Formula; Theory; Remark; Harmonic free energy of adsorption at 10 Pa (200 °C) [eV]; Harmonic free energy of adsorption at 10 Pa (300 °C) [eV]; Harmonic free energy of adsorption at 10 Pa (400 °C) [eV]
HCl on the Si-terminated (101̄2) surface of NbSi₂; r2SCAN+rVV10//rev-vdW-DF2; the same calculation in rev-vdW-DF2 missed its lab check on binding energies; 0.73; 0.92; 1.11
AlClI₂ on Al/Ni-terminated NiAl(110); RPBE//rev-vdW-DF2; "the same calculation in rev-vdW-DF2 missed its lab check on binding energies; a pose with a barely broken bond is lower; some starts fell apart, so it may be short-lived"; 0.54; 0.80; 1.06